Computed values

According to ωB97M-V/C-PCM//B3LYP-D4, the aqueous reaction H2O2 + Y(OH)2(OSi(OH)3)(H2O) → Y(OH)2(OOH)(H2O) + Si(OH)4 (undissociated molecules at 1 mol/L in pure water, no explicit solvent) (remark: checked against only a few measurements) has a Gibbs free energy of reaction at 25 °C of 0.6 kJ mol⁻¹.
According to optB88-vdW//rev-vdW-DF2, Ti(CH3)2Cp2 adsorbed on Si-terminated C54-TiSi2(111) (remark: the same calculation in rev-vdW-DF2 missed its lab check on binding energies) has a Gibbs free energy change on adsorption (harmonic) at 200 °C and 10 Pa of 0.52 eV, a Gibbs free energy change on adsorption (harmonic) at 300 °C and 10 Pa of 0.79 eV and a Gibbs free energy change on adsorption (harmonic) at 400 °C and 10 Pa of 1.05 eV.
At the ωB97M-V//r²SCAN+rVV10 level, the reaction [C2H4S2]H* + MoO2Cl2 → [C2H4S2]MoO2Cl* + HCl at a full inhibitor layer of 1,2-ethanedithiol (bound by ethanedithiol + NH2* → C2H5S2* + NH3; 3.4 per nm²) on non-crystalline Si3N4 with 4.3 surface NH2 and 4.3 surface NH per square nanometer (A = 1.16 nm² per cell) (remark: not checked against measurements; its edge-sharing tetrahedra may be unusually reactive; one patch of a glass that a learned potential made; the reference layer relaxed to a lower form; the slab has a lower form) shows a ΔE‡ relative to the separated reactants of 0.34 eV, a reaction barrier from the adsorbed state of 1.09 eV, a reaction energy to the adsorbed products, relative to the separated reactants of -0.38 eV and a reaction energy from the separated reactants to the separated products of -0.09 eV.
According to r²SCAN+rVV10, a shorted capacitor of wurtzite AlN (0001) between Pt(111) electrodes (16 cation planes thick, fcc Pt strained to fit the film, abrupt single-domain model) (remark: not checked against measurements; an electrode reconstructed) has an out-of-plane polarization at the film center normalized to the bulk value of 100 %.
At the r²SCAN+rVV10 level, an O vacancy near the interface of amorphous HfO2 on monolayer WS2 (1.1 Å into the amorphous HfO2 from interface 1, total charge +2, reaction: H in the O vacancy + H on a nearby anion → the vacancy + H2) (remark: one path at one site in one model; may include a change elsewhere in the stack; not checked against measurements) shows a reverse reaction barrier of 1.13 eV.
At the HSE06 ΔSCF on r²SCAN+rVV10 geometries level, a C atom (in C3H9Si; bonded to 3 H and Si; one of 3 alike) of reacted SiMe3(OMe) (split into C3H9Si (on O) and CH3O (on Hf)) on hydroxylated (-111) surface of monoclinic HfO2 with 2.3 terminal and 2.3 bridging OH groups per nm² (surface coverage 0.76 nm⁻²) (remark: not checked against measurements; other products may be lower) shows a core-level C 1s binding-energy shift (relative to C bonded to 3 H and Si in gaseous SiMe3(OMe)) of -0.44 eV.
According to binary-encounter-Bethe (BEB) theory on Hartree-Fock orbitals with an ωB97M-V threshold, gaseous ZrF2(NH2) (name: amidodifluorozirconium) (remark: not checked against measurements; Hartree-Fock's electronic state may differ from DFT's) has a maximum total electron-impact ionization cross section of 8.39 Å² and an electron energy at which the ionization cross section peaks of 92 eV.
According to harmonic transition-state theory on r²SCAN+rVV10//rev-vdW-DF2, CH3OH* → CH2OH* + H* on the Al-terminated Al3Ta(110) surface (remark: the same calculation in rev-vdW-DF2 missed its lab check on barriers) has a log10 of the forward rate constant in s⁻¹ at 200 °C of -4.0, a log10 of the forward rate constant in s⁻¹ at 300 °C of -1.2, a log10 of the forward rate constant in s⁻¹ at 400 °C of 0.8 and a log10 of the reactive sticking coefficient at 300 °C of -10.5.
According to PBEsol, polar orthorhombic (Pca21) Hf0.5Zr0.5O2 ((111) film, in-plane biaxial strain -2%, a single quasi-random Hf16Zr16O64 configuration) (remark: not checked against measurements) has a mean strain-clamped static permittivity, electronic plus ionic of 23.0, an out-of-plane static dielectric constant at fixed strain of 24.4, a tr(ε_∞)/3 of 5.34, an ε_a at fixed strain (static, long axis) of 20.1, an ε_b at fixed strain (static) of 25.0 and a static dielectric constant along the polar c axis at fixed strain of 23.8.
According to optB88-vdW//r²SCAN+rVV10, the reaction Ru(EtCp)(NC4H4) → Ru(EtCp)* + NC4H4* (Ru(EtCp)(NC4H4) = (ethylcyclopentadienyl)(pyrrolyl)ruthenium) on clean (110) facet of W (A = 1.13 nm² per cell) (remark: not checked against measurements) has a reaction energy before product desorption, relative to the separated reactants, with the surface annealed of -4.54 eV.
According to r2SCAN, the Mo-Cl pair (Mo on Cu's site and Cl on Cu's site) in Cu (Fm-3m) (108-site supercell, 4.56 Å apart, on lattice sites 4.37 Å apart, sharing 2 host neighbours) (remark: this method missed its lab check on indium's pairs in Cu and Ag) has a binding energy E_b (positive values indicate an attractive interaction) of 0.103 eV.
At the rev-vdW-DF2//r²SCAN+rVV10 level, RuO4 adsorbed on bare tetragonal W2N(001), of the β-Mo2N type (A = 1.46 nm² per cell) (remark: not checked against measurements; its electronic state is in doubt; the slab has a lower form) shows an E_ads of the molecule (negative = bound) of -10.11 eV.